Calculated properties

formula & space group & system & functional & remark & result & experiment \\
\hline
α-cristobalite SiO2(101) with 4.9 single silanols per nm² & - & In atom (in C5H14InO; bonded to 2 C and O, and to O of the surface) of reacted InMe2(OiPr) (turned into C5H14InO (with H from the slab, on O)), coverage 0.61 per nm² & PBEsol ΔSCF on r²SCAN+rVV10 geometries & its lab check passed, but had no case like this; its calibration, in a metal, may not carry over; other products may be lower & EB(In 3d5/2) (adsorbate-free surface E_vac = 0, calibrated to one experimental line) 450.40 eV & - \\
WSi2 (tungsten disilicide) & I4/mmm & (001) facet, outer planes as cut: Si/Si/W/Si at depths of 0.0/1.3/2.6/3.9 Å, axes: 3.2 × 3.2 × 7.9 Å & optB88-vdW//rev-vdW-DF2 & not checked against measurements & workfunction 5.3 eV & WSi2 (I4/mmm): work function = 4.7 eV (approximate mid-value of reported values) \\
(Sr, Sn)-codoped w-GaN with Sr on 12.5% and Sn on 12.5% of cation sites & - & fully relaxed, single Ga36Sr6Sn6N48 SQS & r²SCAN+rVV10 & - & ECN(N) 3.6; d_mean(N), bond length 1.979 angstrom & - \\
amorphous InGaZnO4 & - & In atom (bonded to 5 O and 1 H; to 6 O without the defect; 2.35 Å from the defect) at an O vacancy holding one H (charge -1; as H on metal; the missing O was bonded to 3 In and 1 Ga; nearest metals Ga at 1.5 Å, Zn at 1.9 Å, Ga at 2.2 Å, Zn at 3.2 Å and Ga at 3.3 Å) & DFT-r2SCAN & such values missed their lab check, which had only other elements; a learned potential made the glass; metals trap two of the electrons, and in HSE06 such forms are almost never as stable as charge +1 & C_Q (e²qQ/h) of ¹¹⁵In -183 MHz; electric field gradient asymmetry parameter 0.70 & - \\